Computed values

H2O adsorbed on Al-terminated NiAl(100) was studied in RPBE//rev-vdW-DF2 (remark: the same calculation in rev-vdW-DF2 missed its lab check on binding energies), where its adsorption free energy in the harmonic approximation at 200 °C and 10 Pa equals 0.59 eV, its adsorption free energy in the harmonic approximation at 300 °C and 10 Pa equals 0.80 eV and its adsorption free energy in the harmonic approximation at 400 °C and 10 Pa equals 1.02 eV.
Within r²SCAN+rVV10, C on Al's site in Al4Sb3As [P-43m] (an ordered alloy) is found to have a number of unpaired electrons in the +1 charge state of 0.0, a number of unpaired electrons in the 0 charge state of 1, a number of unpaired electrons in the -1 charge state of 0.0 and a local magnetic moment on the C atom in charge state 0, within its PAW sphere of 0.12 μB.
Within LAK on r²SCAN geometries, a Zn atom (bonded to 5 O; 3.96 Å from the defect) at an O vacancy holding two H (charge +2; as one H on metal and a hydroxyl; the missing O was bonded to 3 In; nearest metals In at 2.0 Å, In at 2.1 Å, In at 2.3 Å, Zn at 3.4 Å and In at 3.6 Å) in a-InZnO (In:Zn = 5:1) (remark: such values missed their lab check; a learned potential made the glass; the sign means little, as η is near 1) is found to have a ⁶⁷Zn quadrupolar coupling constant C_Q of 20.4 MHz.
Within RPBE//r²SCAN+rVV10, the etch step *ZrF4 + HCl(g) → *ZrF4-Cl + H (on 1 O), where Cl is shared with Zr (HCl splitting its H-Cl bond) on fluorinated monoclinic-phase ZrO₂(-111), surface F density 18.0 nm⁻² (initial-state d(Zr–O) = 1.97, 1.99, 2.24 Å, d(Zr–F) = 2.02, 2.07, 2.16, 2.36 Å, 1.33 nm² surface cell) (remark: not checked against measurements; a lower path may exist; the product is barely a minimum; the saddle may be that of another motion; the surface is metastable, as it has a lower form) is found to have a reverse barrier height of -0.01 eV.
An O atom (bonded to 1 Ga and 2 Zn; 3.32 Å from the defect) at an O vacancy with one H 3.9 Å away (charge -1; as H on metal; the missing O was bonded to 4 Zn; the metals nearest to the vacant site are Zn at 1.6 Å, Zn at 1.8 Å, Zn at 1.9 Å, Zn at 2.1 Å and Zn at 2.9 Å) in a-GaZnO (Ga:Zn = 1:2) was studied in r²SCAN (remark: such values missed their lab check; a learned potential made the glass; it may ionize in a larger cell; metals trap two of the electrons, and in HSE06 such forms are almost never as stable as charge +1), where its ¹⁷O QCC (C_Q) equals 5.47 MHz and its quadrupolar asymmetry equals 0.77.
Within harmonic transition-state theory on RPBE//rev-vdW-DF2, the reaction Si2H6* → SiH3SiH2* + H* on Si-terminated IrSi(011) (axes b < a < c) precovered with 4.4 PF3 per nm² (lateral cell area: 1.57 nm²) (remark: the saddle has no imaginary mode on a rigid slab; the reactant is unbound in this method, so this means little) is found to have a log10 of the forward rate constant in s⁻¹ at 200 °C of 0.1, a log10 of the forward rate constant in s⁻¹ at 300 °C of 1.7 and a log10 of the forward rate constant in s⁻¹ at 400 °C of 2.8.
the reactant complex (RC) for the ligand-exchange reaction In(CH₃)₂F + Al(CH₃)₃ → In(CH₃)₃ + Al(CH₃)₂F in the gas phase (2S+1 = 1) was studied in r²SCAN-D4//ωB97X-D3(BJ) (remark: not checked against measurements), where its relative enthalpy at 298 K (vs. separated reactants) equals -44.5 kJ mol⁻¹.
Within r²SCAN+rVV10, cubic rocksalt (B1) AlN with strontium and hafnium substituting 12.5% and 12.5% of the cations, respectively (zero external stress, random alloy modelled by one Al₃₆Sr₆Hf₆N₄₈ SQS) is found to have a cell volume per cation of 20.64 Å^3.